Relaxed structures from a DFT study of Ga on Hf's site near the interface of amorphous HfO2 on amorphous In3GaZn2O8

They can include metastable forms and reference structures, such as a clean host or a free molecule. Learned potentials proposed many of the starting structures, and made any amorphous part.

A periodic cell (Ga11Hf39In30O160Zn20, charge +2, net moment 1 μB), relaxed in r2SCAN:
260
Lattice="11 0 0 0 11 0 0 0 26.6804" pbc="T T T"
O 7.908 0.974 -0.003
O 4.351 5.823 0.34
In 1.698 9.261 0.264
O 5.07 0.004 0.509
Ga 0.808 4.12 0.716
O 3.445 8.286 0.722
In 9.63 1.88 0.934
O 10.467 5.432 0.959
Zn 4.954 1.82 1.082
O 0.341 7.83 1.161
O 7.051 5.378 1.357
Zn 6.908 7.418 1.416
O 7.419 9.658 1.466
O 8.815 7.392 1.719
In 9.653 9.402 1.781
O 0.56 2.645 1.915
In 4.802 9.51 1.947
O 0.69 10.246 1.912
In 1.851 0.978 1.98
Zn 5.733 4.131 1.969
O 1.911 5.089 1.963
Zn 7.168 0.495 2.062
In 3.613 6.55 2.114
O 9.165 0.408 2.438
O 3.528 2.163 2.433
O 6.402 2.292 2.444
In 8.846 5.249 2.393
Ga 0.686 6.468 2.419
O 5.379 7.634 2.745
O 9.11 3.193 2.812
O 3.113 10.428 2.95
Zn 3.033 3.839 3.266
O 4.638 5.008 3.336
O 2.07 7.362 3.307
O 5.803 10.75 3.444
O 10.472 5.93 3.695
In 1.505 9.278 3.713
Zn 4.235 0.866 3.827
Zn 7.612 2.438 3.937
O 10.238 9.134 3.902
In 0.003 3.385 3.974
O 0.666 1.274 4.254
O 7.865 5.617 4.302
In 9.892 0.169 4.497
In 5.763 6.518 4.595
In 9.206 7.416 4.65
O 1.865 3.985 4.762
O 7.231 8.067 4.919
O 7.955 0.721 4.95
In 6.616 9.954 5.256
O 3.487 1.379 5.476
O 3.841 6.924 5.626
O 7.07 3.106 5.731
O 9.842 3.646 5.667
Ga 8.184 4.606 5.848
O 1.842 9.351 5.762
In 1.526 1.099 6.217
In 2.618 5.293 6.179
O 4.722 9.754 6.255
O 6.22 5.453 6.393
O 10.614 0.037 6.508
O 9.912 7.906 6.541
Ga 3.358 8.489 6.488
Ga 4.257 0.444 6.879
Zn 5.541 3.609 6.866
In 7.639 1.397 6.994
Zn 0.299 9.172 6.965
O 7.383 10.344 7.185
O 5.552 1.639 7.401
O 3.882 4.267 7.48
O 8.797 5.305 7.453
O 1.075 5.481 7.51
In 10.598 3.954 7.7
O 2.746 0.296 7.89
O 0.863 2.231 7.911
Ga 9.156 7.045 7.936
O 9.085 2.327 8.09
Zn 6.382 6.057 8.204
O 2.856 8.087 8.222
In 10.327 0.571 8.564
O 7.542 7.54 8.737
O 6.339 4.08 8.807
O 0.505 9.751 8.846
Zn 1.5 6.727 8.984
In 7.025 9.646 9.088
Zn 2.139 1.915 9.343
O 10.428 7.001 9.278
Zn 5.419 1.294 9.431
In 2.656 9.777 9.505
In 4.342 4.457 9.61
O 4.986 10.367 9.589
O 7.291 1.187 9.683
O 9.053 10.011 9.71
In 8.021 3.342 9.767
O 10.051 4.227 9.804
O 3.99 2.437 9.867
O 5.289 6.425 9.852
O 2.667 5.636 10.238
Ga 10.519 8.785 10.241
O 10.426 1.185 10.519
O 2.322 0.438 10.723
O 1.361 8.012 10.688
Ga 9.807 5.89 10.785
In 7.017 7.05 11.042
In 3.766 7.184 11.144
O 1.664 2.946 11.192
O 8.01 5.235 11.182
O 6.676 9.094 11.177
In 8.525 0.53 11.25
O 9.17 7.64 11.326
In 10.61 3.011 11.6
O 3.562 9.155 11.596
Ga 5.17 10.115 11.578
Zn 0.768 0.356 11.821
O 8.491 2.662 11.776
In 3.566 1.904 11.916
O 4.091 4.068 12.08
In 2.044 4.77 12.115
O 10.807 9.665 12.058
O 5.458 0.894 12.222
O 10.879 5.222 12.184
O 5.405 6.763 12.569
In 1.342 8.33 12.78
Zn 8.041 4.176 12.917
O 10.845 1.482 13.139
In 9.136 8.764 13.106
O 8.126 10.694 13.086
O 2.594 6.582 13.172
Ga 4.996 5.095 13.281
O 2.65 0.971 13.564
O 5.244 9.857 13.677
O 6.418 4.131 13.872
O 10.711 7.481 13.877
O 1.239 3.911 13.97
Zn 5.888 8.045 14.024
O 7.736 7.66 14.087
Hf 6.362 0.464 14.216
Zn 3.404 10.334 14.323
O 9.238 4.508 14.415
Hf 10.972 5.569 14.376
Zn 9.782 0.656 14.635
Hf 1.212 1.995 14.664
O 2.248 8.756 14.659
O 4.286 5.296 15.002
O 5.221 1.961 15.137
O 8.061 0.612 15.391
Hf 3.131 6.994 15.351
O 0.477 10.891 15.351
Zn 8.255 6.709 15.628
O 10.474 2.351 15.661
O 4.882 7.992 15.697
Hf 5.783 3.947 15.838
O 1.459 5.934 15.829
O 2.467 2.329 16.224
O 5.878 10.778 16.173
O 9.953 5.912 16.299
O 3.135 10.687 16.278
Hf 9.335 3.775 16.393
O 7.473 2.917 16.485
O 6.835 5.55 16.454
Hf 1.369 9.728 16.669
Hf 4.313 1.202 16.852
O 7.609 8.008 17.061
Hf 5.777 9.004 17.207
Hf 7.771 0.959 17.337
O 2.489 7.829 17.292
O 4.55 3.462 17.38
O 10.785 8.293 17.383
O 0.179 4.111 17.573
Hf 0.665 6.432 17.672
O 9.451 10.72 17.664
Hf 2.096 3.33 17.894
O 9.255 2.154 18.205
O 8.678 4.726 18.193
O 5.921 1.303 18.305
Hf 9.034 8.831 18.347
Hf 6.943 6.171 18.38
O 5.291 7.423 18.469
O 4.473 9.932 18.541
O 1.291 10.679 18.464
O 7.207 10.064 18.55
O 3.364 1.861 18.689
O 2.191 5.202 18.728
O 0.923 2.162 19.111
Hf 10.508 0.568 19.211
O 6.077 4.758 19.315
Hf 10.171 3.662 19.45
Hf 3.566 8.186 19.41
Hf 5.227 2.979 19.473
O 10.677 5.848 19.497
O 8.358 7.179 19.495
O 1.471 7.718 19.753
O 10.005 9.505 19.999
Hf 2.487 0.701 20.133
Hf 5.9 10.726 20.071
O 6.807 2.386 20.528
O 9.847 1.937 20.646
O 8.728 4.441 20.684
Hf 1.547 5.777 20.66
O 3.625 6.596 20.673
O 4.499 1.06 20.752
O 2.693 9.716 20.756
O 5.063 9.06 20.925
O 0.62 0.183 21.011
O 4.268 3.711 21.14
O 0.498 3.985 21.058
Hf 9.308 6.273 21.157
Hf 0.683 9.076 21.214
O 7.325 10.637 21.419
O 2.265 1.932 21.768
O 0.096 6.946 21.886
Hf 7.543 3.435 22.006
Hf 0.239 2.12 22.13
O 8.089 7.565 22.118
Hf 4.413 5.502 22.245
O 6.428 5.196 22.36
O 2.263 5.618 22.554
Hf 3.879 9.133 22.61
Hf 4.133 2.172 22.672
Hf 8.213 9.496 22.671
O 1.944 8.523 22.834
O 10.234 9.399 22.813
O 4.163 0.045 23.124
O 8.89 2.354 23.118
O 8.876 5.234 23.143
O 6.188 2.385 23.291
O 4.767 7.366 23.281
O 0.622 0.663 23.746
O 4.056 4.068 23.658
O 0.372 3.252 23.823
Hf 7.292 6.535 23.787
Hf 1.317 6.817 23.84
O 7.212 8.639 24.233
O 8.607 10.84 24.307
Ga 9.843 4.201 24.522
Hf 7.598 1.717 24.608
O 3.247 1.869 24.606
Hf 10.527 10.235 24.709
O 6.141 0.22 24.919
O 10.861 5.865 24.919
O 3.738 9.201 24.854
O 5.755 5.789 24.991
O 2.8 6.297 25.074
Hf 4.125 0.123 25.249
Hf 1.157 1.936 25.27
O 8.165 3.555 25.319
O 0.574 8.466 25.25
Hf 3.878 4.362 25.632
O 8.301 6.45 25.569
Hf 4.495 7.394 25.575
Hf 7.293 9.884 25.991
O 10.832 0.598 26.204
O 10.607 3.177 26.194
Zn 7.013 4.805 26.192
O 9.3 9.156 26.245
O 2.185 3.536 26.296
Hf 10.019 7.082 26.349
O 2.384 0.305 26.517
O 6.034 8.338 26.581
O 5.298 3.339 26.652

A periodic cell (Ga11Hf39In30O160Zn20, charge +3), relaxed in r2SCAN:
260
Lattice="11 0 0 0 11 0 0 0 26.6804" pbc="T T T"
O 4.343 5.83 0.343
In 1.701 9.268 0.27
O 5.057 0.012 0.516
Ga 0.812 4.128 0.712
O 3.45 8.292 0.729
In 9.639 1.889 0.942
O 10.471 5.436 0.952
Zn 4.942 1.825 1.091
O 0.347 7.836 1.164
O 7.045 5.402 1.356
Zn 6.922 7.46 1.428
O 7.406 9.655 1.466
O 8.831 7.394 1.715
In 9.643 9.417 1.784
O 0.554 2.66 1.911
O 0.693 10.254 1.917
In 1.843 0.991 1.99
Zn 5.738 4.137 1.963
O 1.917 5.092 1.965
In 4.811 9.515 1.955
Zn 7.175 0.488 2.061
In 3.622 6.556 2.127
O 9.177 0.422 2.442
O 3.523 2.172 2.444
O 6.407 2.286 2.444
In 8.848 5.258 2.385
Ga 0.695 6.474 2.418
O 9.104 3.204 2.811
O 5.384 7.638 2.751
O 3.114 10.435 2.952
Zn 3.03 3.85 3.28
O 4.646 5.005 3.336
O 2.075 7.366 3.314
O 5.794 10.758 3.459
O 10.485 5.922 3.692
In 1.507 9.28 3.716
Zn 4.232 0.872 3.828
Zn 7.608 2.446 3.94
O 10.245 9.142 3.906
In 10.988 3.419 3.979
O 0.663 1.303 4.251
O 7.881 5.632 4.288
In 9.9 0.18 4.495
In 5.779 6.522 4.602
In 9.215 7.42 4.646
O 1.859 3.982 4.779
O 7.959 0.722 4.948
O 7.243 8.082 4.908
In 6.619 9.958 5.263
O 3.49 1.386 5.48
O 3.851 6.914 5.638
O 7.075 3.102 5.727
O 9.823 3.671 5.679
O 1.848 9.348 5.766
Ga 8.141 4.642 5.863
In 1.525 1.152 6.207
In 2.625 5.285 6.199
O 4.725 9.75 6.275
O 6.264 5.464 6.378
O 10.63 0.063 6.512
O 9.907 7.921 6.542
Ga 3.36 8.479 6.484
Ga 4.256 0.444 6.877
Zn 5.526 3.606 6.858
In 7.652 1.407 6.984
Zn 0.296 9.19 6.952
O 7.402 10.352 7.189
O 5.561 1.622 7.407
O 3.856 4.237 7.486
O 8.796 5.31 7.478
O 1.063 5.518 7.513
In 10.592 3.978 7.693
O 2.742 0.327 7.898
O 0.865 2.258 7.921
Ga 9.15 7.056 7.931
O 9.093 2.322 8.115
Zn 6.374 6.071 8.181
O 2.852 8.084 8.227
In 10.355 0.588 8.575
O 6.331 4.086 8.803
O 7.542 7.554 8.751
O 0.512 9.759 8.846
Zn 1.477 6.736 8.991
In 7.032 9.67 9.088
Zn 2.161 1.91 9.326
O 10.424 7.019 9.277
Zn 5.42 1.307 9.419
In 2.664 9.779 9.486
In 4.322 4.464 9.568
O 4.978 10.378 9.59
O 7.287 1.191 9.686
O 9.064 10.04 9.722
In 8.016 3.376 9.752
O 10.057 4.245 9.803
O 5.286 6.427 9.836
O 3.993 2.441 9.882
O 2.65 5.638 10.241
Ga 10.521 8.811 10.24
O 10.471 1.179 10.556
O 2.322 0.44 10.706
O 1.34 7.993 10.676
Ga 9.816 5.912 10.786
In 7.022 7.069 11.019
In 3.778 7.173 11.136
In 8.531 0.557 11.247
O 1.661 2.925 11.209
O 8.022 5.263 11.184
O 6.671 9.112 11.178
O 9.188 7.674 11.323
In 10.604 3.042 11.587
O 3.543 9.146 11.576
Ga 5.151 10.119 11.569
O 8.496 2.685 11.751
Zn 0.829 0.412 11.889
In 3.586 1.923 11.929
O 4.07 4.07 12.091
In 2.039 4.766 12.124
O 10.867 9.693 12.073
O 5.441 0.886 12.232
O 10.883 5.227 12.179
O 5.418 6.756 12.554
In 1.353 8.31 12.779
Zn 8.037 4.192 12.908
In 9.164 8.784 13.107
O 8.149 10.72 13.081
O 10.779 1.485 13.158
O 2.61 6.578 13.167
Ga 4.999 5.095 13.277
O 2.532 0.924 13.488
O 5.211 9.854 13.672
O 6.395 4.068 13.823
O 10.715 7.47 13.867
O 1.205 3.874 13.96
Zn 5.881 8.046 14.002
O 7.737 7.701 14.07
Hf 6.343 0.43 14.247
Zn 3.373 10.335 14.327
O 9.209 4.527 14.413
Hf 10.969 5.553 14.389
Zn 9.714 0.655 14.615
Hf 1.182 1.966 14.704
O 2.232 8.753 14.663
O 4.311 5.29 15.007
O 5.166 1.916 15.104
O 8.048 0.418 15.431
Hf 3.132 6.989 15.356
O 0.45 10.94 15.383
O 10.364 2.378 15.609
Zn 8.281 6.723 15.58
O 4.895 7.971 15.676
Hf 5.784 3.893 15.798
O 1.476 5.902 15.82
O 2.438 2.339 16.218
O 5.831 10.754 16.189
O 9.97 5.929 16.266
O 3.092 10.711 16.265
O 7.443 2.793 16.405
Hf 9.215 3.842 16.447
O 6.965 5.427 16.391
Hf 1.35 9.719 16.692
Hf 4.324 1.173 16.875
O 7.633 7.928 17.07
Hf 5.802 8.929 17.213
Hf 7.776 0.908 17.35
O 2.477 7.826 17.27
O 4.591 3.399 17.36
O 10.788 8.284 17.383
O 0.155 4.083 17.544
Hf 0.657 6.418 17.657
O 9.465 10.686 17.688
Hf 2.061 3.316 17.905
O 9.271 2.113 18.17
O 8.639 4.666 18.241
O 5.936 1.265 18.344
Hf 7.063 6.058 18.351
O 5.306 7.373 18.444
Hf 9.038 8.801 18.366
O 4.481 9.893 18.521
O 7.212 10.014 18.532
O 1.294 10.664 18.475
O 3.356 1.849 18.689
O 2.183 5.184 18.709
O 0.911 2.143 19.112
Hf 10.504 0.557 19.228
O 6.006 4.778 19.31
Hf 10.11 3.672 19.427
Hf 3.602 8.149 19.41
Hf 5.218 2.974 19.475
O 10.695 5.858 19.493
O 8.355 7.171 19.517
O 1.5 7.715 19.758
O 10.014 9.477 20.013
Hf 2.491 0.695 20.145
Hf 5.884 10.677 20.051
O 6.834 2.481 20.531
O 9.825 1.94 20.64
O 4.53 1.054 20.748
O 8.739 4.465 20.727
Hf 1.549 5.767 20.654
O 3.63 6.554 20.661
O 2.709 9.719 20.763
O 5.059 9.018 20.916
O 0.619 0.183 21.016
O 0.49 3.979 21.038
O 4.265 3.698 21.148
Hf 9.321 6.301 21.164
Hf 0.702 9.07 21.217
O 7.328 10.64 21.383
O 2.273 1.927 21.769
O 0.113 6.949 21.889
Hf 0.238 2.135 22.12
Hf 7.556 3.484 22.06
O 8.1 7.582 22.13
Hf 4.41 5.497 22.246
O 6.427 5.216 22.376
O 2.265 5.611 22.555
Hf 3.881 9.132 22.618
Hf 4.143 2.167 22.677
Hf 8.222 9.518 22.661
O 1.952 8.522 22.841
O 10.24 9.403 22.814
O 4.183 0.042 23.126
O 8.92 2.389 23.148
O 8.866 5.246 23.158
O 6.206 2.381 23.287
O 4.769 7.366 23.285
O 0.622 0.672 23.743
O 4.071 4.059 23.662
O 0.394 3.265 23.813
Hf 7.282 6.568 23.795
Hf 1.319 6.813 23.842
O 7.21 8.667 24.223
O 8.614 10.855 24.299
Ga 9.852 4.196 24.52
Hf 7.61 1.716 24.63
O 3.252 1.867 24.607
Hf 10.533 10.24 24.706
O 6.143 0.234 24.939
O 10.858 5.869 24.916
O 3.729 9.204 24.856
O 5.752 5.795 25
O 2.801 6.284 25.075
Hf 4.124 0.124 25.256
Hf 1.161 1.939 25.266
O 8.155 3.571 25.319
O 0.576 8.467 25.254
Hf 3.878 4.364 25.634
O 8.299 6.477 25.567
Hf 4.489 7.401 25.581
Hf 7.298 9.88 26.001
O 10.838 0.604 26.206
O 10.604 3.182 26.182
Zn 7.029 4.838 26.193
O 9.303 9.167 26.245
O 2.186 3.537 26.296
Hf 10.027 7.093 26.349
O 2.383 0.311 26.52
O 6.033 8.334 26.561
O 7.922 0.991 26.674
O 5.291 3.353 26.676

A periodic cell (Ga11Hf39In30O160Zn20, charge -1), relaxed in r2SCAN:
260
Lattice="11 0 0 0 11 0 0 0 26.6804" pbc="T T T"
In 1.725 9.107 0.153
O 4.349 5.667 0.332
O 4.282 0.29 0.703
Ga 0.858 4.079 0.707
O 3.534 8.257 0.699
In 9.673 1.96 0.954
O 10.529 5.412 0.978
O 0.273 7.798 1.006
Zn 5.111 1.973 1.102
O 6.89 9.929 1.137
Zn 6.766 7.155 1.429
O 6.998 5.144 1.466
O 8.71 7.371 1.466
In 2.151 0.899 1.664
In 9.778 9.392 1.746
O 0.647 2.515 1.819
O 0.826 10.227 1.836
In 4.871 9.586 1.917
O 1.928 5.06 1.969
In 3.638 6.519 2.072
In 8.886 5.284 2.344
Ga 0.668 6.467 2.309
Zn 7.188 0.382 2.358
O 9.155 0.361 2.366
O 3.594 2.251 2.479
O 6.431 2.262 2.559
Zn 5.887 4.099 2.598
O 5.365 7.625 2.75
O 9.202 3.21 2.813
O 3.166 10.436 3.017
O 2.05 7.393 3.165
Zn 2.966 3.851 3.291
O 4.562 5.067 3.515
O 10.466 6.035 3.648
O 5.771 10.729 3.603
In 1.566 9.303 3.684
Zn 4.216 0.912 3.86
O 10.261 9.126 3.853
Zn 7.78 2.466 3.983
In 0.007 3.365 3.998
O 7.855 5.637 4.237
O 0.601 1.327 4.346
In 9.919 0.137 4.491
In 5.738 6.611 4.665
In 9.215 7.416 4.667
O 1.821 4.008 4.798
O 8.003 0.711 4.939
O 7.263 8.125 4.875
In 6.603 9.96 5.36
O 3.453 1.367 5.527
O 9.781 3.718 5.648
O 7.04 3.12 5.686
O 3.794 6.951 5.659
O 1.815 9.322 5.761
Ga 8.073 4.685 5.863
In 2.594 5.295 6.23
In 1.494 1.129 6.257
O 6.293 5.542 6.372
O 4.72 9.725 6.378
O 10.602 0.016 6.537
Ga 3.32 8.496 6.533
O 9.873 7.938 6.559
Ga 4.227 0.437 6.924
Zn 5.484 3.609 6.873
In 7.615 1.447 6.959
Zn 0.291 9.172 6.988
O 7.451 10.374 7.222
O 5.552 1.587 7.421
O 3.815 4.262 7.506
O 8.781 5.317 7.485
O 0.999 5.537 7.491
In 10.562 3.983 7.67
O 2.706 0.296 7.927
O 0.827 2.251 7.942
Ga 9.126 7.057 7.951
O 9.063 2.331 8.09
Zn 6.349 6.065 8.189
O 2.82 8.092 8.265
In 10.287 0.571 8.576
O 6.321 4.079 8.81
O 7.518 7.567 8.759
O 0.481 9.755 8.874
Zn 1.461 6.722 8.989
In 7.009 9.681 9.109
O 10.398 7.021 9.292
Zn 5.408 1.312 9.435
Zn 2.111 1.925 9.37
In 2.623 9.782 9.537
In 4.299 4.456 9.563
O 4.963 10.38 9.608
O 7.277 1.2 9.717
O 9.036 10.022 9.747
In 8.01 3.357 9.76
O 10.042 4.232 9.808
O 5.263 6.423 9.842
O 3.971 2.437 9.893
O 2.64 5.636 10.245
Ga 10.501 8.791 10.268
O 10.421 1.191 10.533
O 1.329 8.009 10.714
O 2.308 0.44 10.759
Ga 9.799 5.897 10.785
In 7.005 7.056 11.015
In 3.755 7.173 11.141
O 1.645 2.946 11.199
O 8 5.25 11.172
O 6.635 9.082 11.182
In 8.517 0.558 11.268
O 9.16 7.65 11.346
In 10.599 3.021 11.612
O 3.54 9.141 11.605
Ga 5.143 10.12 11.584
O 8.488 2.685 11.776
Zn 0.757 0.377 11.865
In 3.559 1.907 11.945
O 4.056 4.061 12.104
In 2.028 4.771 12.12
O 10.805 9.681 12.086
O 5.432 0.88 12.243
O 10.869 5.231 12.182
O 5.4 6.742 12.559
In 1.354 8.341 12.796
Zn 8.046 4.206 12.911
In 9.137 8.784 13.119
O 8.069 10.681 13.054
O 10.815 1.493 13.173
O 2.596 6.575 13.18
Ga 4.983 5.082 13.288
O 2.614 0.988 13.589
O 5.212 9.839 13.686
O 6.401 4.074 13.81
O 10.72 7.497 13.88
O 1.218 3.901 13.964
Zn 5.879 8.033 13.996
O 7.731 7.672 14.075
Hf 6.37 0.401 14.248
O 9.212 4.565 14.41
Hf 10.982 5.579 14.383
Zn 3.389 10.363 14.362
Zn 9.791 0.681 14.7
Hf 1.188 2.008 14.722
O 2.265 8.754 14.673
O 4.321 5.273 15.024
O 5.21 1.907 15.106
O 8.094 0.385 15.42
Hf 3.148 6.98 15.369
O 0.503 10.914 15.383
Zn 8.29 6.691 15.583
O 10.426 2.381 15.695
O 4.918 7.952 15.682
Hf 5.834 3.872 15.795
O 1.492 5.895 15.818
O 5.859 10.737 16.193
O 2.462 2.375 16.257
O 10.012 5.931 16.254
O 3.126 10.71 16.31
O 7.507 2.769 16.385
Hf 9.265 3.848 16.428
O 6.962 5.425 16.4
Hf 1.377 9.712 16.694
Hf 4.369 1.183 16.88
O 7.671 7.908 17.06
Hf 5.84 8.899 17.218
Hf 7.823 0.881 17.349
O 2.511 7.806 17.272
O 4.704 3.356 17.369
O 10.824 8.262 17.371
O 0.147 4.072 17.598
Hf 0.666 6.388 17.657
O 9.524 10.66 17.681
Hf 2.026 3.276 17.962
O 8.65 4.629 18.207
O 5.989 1.236 18.349
O 9.228 2.032 18.334
Hf 7.102 6 18.381
O 5.343 7.362 18.442
Hf 9.08 8.777 18.356
O 4.527 9.873 18.547
O 7.26 9.993 18.501
O 1.31 10.652 18.479
O 3.386 1.836 18.694
O 2.201 5.167 18.688
O 0.879 2.097 19.16
Hf 10.492 0.521 19.288
Hf 10.059 3.658 19.448
O 6.005 4.785 19.366
Hf 3.642 8.123 19.435
Hf 5.304 2.955 19.492
O 10.697 5.873 19.495
O 8.357 7.179 19.527
O 1.539 7.717 19.769
O 10.086 9.444 19.981
Hf 5.948 10.647 20.048
Hf 2.551 0.589 20.089
O 6.853 2.402 20.604
Hf 1.566 5.774 20.634
O 3.669 6.487 20.615
O 4.566 0.956 20.744
O 8.702 4.477 20.709
O 9.818 1.953 20.823
O 2.779 9.669 20.773
O 5.143 8.966 20.934
O 0.678 0.147 21.009
O 0.541 3.988 20.975
O 4.272 3.61 21.12
Hf 9.33 6.302 21.175
Hf 0.731 9.056 21.27
O 7.458 10.537 21.302
O 2.365 1.853 21.695
O 0.138 6.975 21.893
Hf 0.419 2.142 22.052
Hf 7.623 3.423 22.095
Hf 4.434 5.409 22.197
O 7.983 7.43 22.169
O 6.462 5.051 22.424
O 2.277 5.586 22.519
Hf 4.186 2.091 22.666
Hf 4.059 9.081 22.689
Hf 8.038 9.355 22.699
O 10.139 9.423 22.788
O 2.031 8.552 22.858
O 9.003 5.224 23.048
O 4.302 0.014 23.19
O 6.199 2.248 23.304
O 4.552 7.179 23.3
O 4.043 3.995 23.607
O 0.515 0.672 23.674
O 8.743 2.747 23.725
O 0.448 3.27 23.721
Hf 1.378 6.828 23.815
Hf 7.456 6.28 23.926
O 6.429 8.989 23.861
O 8.432 10.786 24.343
O 3.18 1.818 24.532
Ga 9.918 4.253 24.529
Hf 10.438 10.237 24.669
Hf 7.413 1.575 24.776
O 8.509 7.835 24.804
O 10.911 5.931 24.87
O 3.752 9.142 24.913
O 5.805 5.646 24.98
O 2.757 6.197 25.118
Hf 1.054 1.935 25.203
O 0.494 8.488 25.173
Hf 4.02 0.108 25.291
O 6.093 0.161 25.46
Hf 4.499 7.253 25.502
Hf 3.888 4.247 25.585
O 8.49 5.321 25.552
Hf 7.27 9.444 25.806
O 10.571 0.753 26.082
O 10.63 3.301 26.101
O 2.063 0.146 26.172
O 5.373 3.078 26.244
Hf 9.866 7.083 26.217
O 2.235 3.386 26.333
Zn 6.987 4.299 26.378
O 6.159 7.912 26.439
O 9.325 9.383 26.416
O 7.928 2.363 26.515
